Computed values

gas-phase reaction (CH3)2NNH2 → CH3NNH2 + CH3; rev-vdW-DF2//PBE0-D3(BJ) (remark: not checked against measurements); reaction enthalpy at 298 K 256.4 kJ/mol
gas-phase ligand-exchange reaction NbF₅ + AlH(CH₃)₂ → NbHF₄ + Al(CH₃)₂F; CCSD(T)//ωB97X-D3(BJ) (remark: not checked against measurements); reaction enthalpy at 298 K -38.8 kJ/mol
gas-phase reaction SiH3(OEt) → SiH3(OH) + C2H4; ωB97M-V//PBE0-D3(BJ) (remark: not checked against measurements); reaction enthalpy at 298 K 58.1 kJ/mol; Gibbs energy of reaction at 298 K and 1 bar 13 kJ/mol; Gibbs energy of reaction at 500 K and 1 bar -20 kJ/mol; Gibbs energy of reaction at 700 K and 1 bar -52 kJ/mol
the gas-phase reaction Se(OMe)2 + H2O → Se(OH)(OMe) + MeOH; CCSD(T)//PBE0-D3(BJ) (remark: not checked against measurements); reaction enthalpy at 298 K 17.1 kJ/mol
vapor-phase abstraction reaction of SiH₄ with bromine atoms producing SiH₃ and HBr; PW6B95-D3(BJ)//ωB97X-D3(BJ); reaction enthalpy at 298 K 19.2 kJ/mol
gas-phase reaction InCl2(StBu) → InCl2(SH) + Me2C=CH2; PBE0-D3(BJ) (remark: not checked against measurements); reaction enthalpy at 298 K 85.5 kJ/mol; reaction entropy at 298 K and 1 bar 191 J/(mol K)
formation of CoH(NH₂)Cl₂ from CoCl₂ and NH₃ by gas-phase oxidative addition; PW6B95-D3(BJ)//ωB97X-D3(BJ) (remark: the same calculation in ωB97M-V missed its lab check on transition metals' reaction enthalpies; a species has a lower, rearranged form; a species is a high-lying doublet, not what would really form); reaction enthalpy at 298 K 227.3 kJ/mol
gas-phase ligand-exchange reaction TiBr₄ + SiH₂Cl₂ → TiHBr₃ + SiHBrCl₂; CCSD(T)//ωB97X-D3(BJ) (remark: not checked against measurements); reaction enthalpy at 298 K 93.4 kJ/mol
gas-phase reaction Al(hfac)(CH3)2 → Al(hfac)(CH3) + CH3, hfac: hexafluoroacetylacetonate; CCSD(T)//PBE0-D3(BJ) (remark: not checked against measurements); reaction enthalpy at 298 K 249.2 kJ/mol
gas-phase reaction Zn(C2H5)(dmap) → Zn(dmap) + C2H5, dmap: 1-dimethylamino-2-propoxide; r2SCAN+rVV10//PBE0-D3(BJ) (remark: not checked against measurements); reaction enthalpy at 298 K 264.0 kJ/mol
gas-phase reaction PH2(tBu) → PH + isobutane; PBE0-D3(BJ) (remark: not checked against measurements); reaction enthalpy at 298 K 194.1 kJ/mol; reaction entropy at 298 K and 1 bar 148 J/(mol K)
gas-phase reaction in which the acetylacetonate complex Ir(acac)(CO) oxidatively adds H₂ to afford IrH₂(acac)(CO), acac: acetylacetonate; PW6B95-D3(BJ)//ωB97X-D3(BJ) (remark: the same calculation in ωB97M-V missed its lab check on transition metals' reaction enthalpies); reaction enthalpy at 298 K -180.3 kJ/mol
gas-phase reaction cyclo[CH(CH3)CH2CH2CH2CH2CH2] → cyclo[CH2CH2CH2CH2CH2CH] + CH3; optB88-vdW//PBE0-D3(BJ); reaction enthalpy at 298 K 354.1 kJ/mol
gas-phase reaction ZnH(OEt) → ZnH(OH) + C2H4; ωB97M-V//PBE0-D3(BJ) (remark: not checked against measurements); reaction enthalpy at 298 K 47.5 kJ/mol; Gibbs energy of reaction at 298 K and 1 bar 6 kJ/mol; Gibbs energy of reaction at 500 K and 1 bar -24 kJ/mol; Gibbs energy of reaction at 700 K and 1 bar -54 kJ/mol
gas-phase reaction SiH2(NHtBu)2 + HF → SiH2F(NHtBu) + tBuNH2; r2SCAN-D4//PBE0-D3(BJ) (remark: not checked against measurements); reaction enthalpy at 298 K -91.6 kJ/mol
the gas-phase ligand exchange SiH2I2 + SiH2Cl2 → SiHClI2 + SiH3Cl; CCSD(T)//ωB97X-D3(BJ) (remark: not checked against measurements); reaction enthalpy at 298 K 5.8 kJ/mol
the gas-phase reaction CH2CHCHCHCCH → CH2CHCCCCH + H2; ωB97M(2)//PBE0-D3(BJ) (remark: not checked against measurements); reaction enthalpy at 298 K 174.0 kJ/mol
gas-phase reaction CoCp(chd) + H2 → CoH(chd) + CpH, chd: 1,3-cyclohexadiene; CCSD(T)//PBE0-D3(BJ) (remark: not checked against measurements; a large T1 diagnostic); reaction enthalpy at 298 K 271.7 kJ/mol
gas-phase reaction Al(N(CH3)2)2I → Al(N(CH3)2)2 + I; ωB97M-V//PBE0-D3(BJ) (remark: not checked against measurements); reaction enthalpy at 298 K 361.6 kJ/mol
gas-phase reaction CH3CHCHCCH → CH3CCCCH + H2; RPBE//PBE0-D3(BJ) (remark: not checked against measurements); reaction enthalpy at 298 K 135.8 kJ/mol
gas-phase reaction Zn(C2H5)(dmap) → Zn(C2H5) + dmap, dmap: 1-dimethylamino-2-propoxide; PBE0-D3(BJ) (remark: not checked against measurements); reaction enthalpy at 298 K 378.2 kJ/mol; reaction entropy at 298 K and 1 bar 203 J/(mol K)
gas-phase reaction SiH3(NsBu2) + HF → SiH3F + HNsBu2; r2SCAN-D4//PBE0-D3(BJ) (remark: not checked against measurements); reaction enthalpy at 298 K -89.1 kJ/mol
gas-phase reaction Mn(Me-amd)2 + H2O → Mn(OH)(Me-amd) + HMe-amd, Me-amd: N,N'-dimethylacetamidinato; PBE0-D3(BJ) (remark: not checked against measurements); reaction enthalpy at 298 K 42.5 kJ/mol; reaction entropy at 298 K and 1 bar 37 J/(mol K)
gas-phase reaction Si2H6 → 2 SiH3; r2SCAN+rVV10//PBE0-D3(BJ) (remark: not checked against measurements); reaction enthalpy at 298 K 296.8 kJ/mol
gas-phase reaction SiMe3(OMe) + HF → SiMe3F + MeOH; ωB97M-V//PBE0-D3(BJ) (remark: not checked against measurements); reaction enthalpy at 298 K -45.9 kJ/mol; Gibbs energy of reaction at 298 K and 1 bar -50 kJ/mol; Gibbs energy of reaction at 500 K and 1 bar -53 kJ/mol; Gibbs energy of reaction at 700 K and 1 bar -56 kJ/mol
gas-phase reaction CoCp(CO)2 → CoCp(CO) + CO; CCSD(T)//PBE0-D3(BJ) (remark: the same calculation in ωB97M-V missed its lab check; a large T1 diagnostic); reaction enthalpy at 298 K 177.2 kJ/mol
gas-phase reaction Mo(O)HF2 → MoOF + HF; ωB97M-V//PBE0-D3(BJ) (remark: not checked against measurements); reaction enthalpy at 298 K 231.5 kJ/mol; Gibbs energy of reaction at 298 K and 1 bar 189 kJ/mol; Gibbs energy of reaction at 500 K and 1 bar 161 kJ/mol; Gibbs energy of reaction at 700 K and 1 bar 133 kJ/mol
gas-phase reaction ZnBr2 + NH3 → ZnBr(NH2) + HBr; CCSD(T)//PBE0-D3(BJ) (remark: not checked against measurements); reaction enthalpy at 298 K 114.2 kJ/mol
the gas-phase reaction AlH2(hfac) → Al(hfac) + H2, hfac: hexafluoroacetylacetonate; rev-vdW-DF2//PBE0-D3(BJ) (remark: not checked against measurements); reaction enthalpy at 298 K 114.5 kJ/mol
gas-phase reaction Ca(OtBu)2 → Ca(OH)(OtBu) + Me2C=CH2; CCSD(T)//PBE0-D3(BJ) (remark: not checked against measurements); reaction enthalpy at 298 K 64.5 kJ/mol
gas-phase reaction CH3CN → CH2CN + H; ωB97M-V//PBE0-D3(BJ); reaction enthalpy at 298 K 401.5 kJ/mol
gas-phase reaction MoF4 → MoF3 + F; r2SCAN-D4//PBE0-D3(BJ); reaction enthalpy at 298 K 455.9 kJ/mol